DFT results

| compound | space group | case | theory | result |
|---|---|---|---|---|
| monoclinic Rb₂LaYO₄ | P2/m | - | r²SCAN | electron effective mass 0.63 m_0 |
| orthorhombic LaNiGaSi | Cmcm | - | GGA-PBEsol | calculated electronic band gap 0.0 eV |
| orthorhombic LaAg₃AuSi₂ | Amm2 | - | SevenNet-l3i5 (machine-learned potential) | volume 20 A^3/atom |
| orthorhombic ZrGeSiN₄ | Imma | +1% biaxial strain in the (001) plane | MACE-MPA-0 (machine-learned potential) | volume 11 A^3/atom |